{"compound": "AmCs4O6", "space_group": "R-3c, No. 167", "method": "r2SCAN shifted to the HSE06 gap", "ordinary refractive index at 589 nm": 2.10, "refractive index along the c axis at 589 nm": 2.13}
{"compound": "HgCuLi2Cl6", "space_group": "P1, No. 1", "method": "r2SCAN shifted to the HSE06 gap", "refractive index at 589 nm in a direction 50° from the b axis": 1.82, "index of refraction at 57° to the a-axis for a wavelength of 589 nm": 1.94, "589 nm refractive index for polarization 39° off the c-axis": 2.02}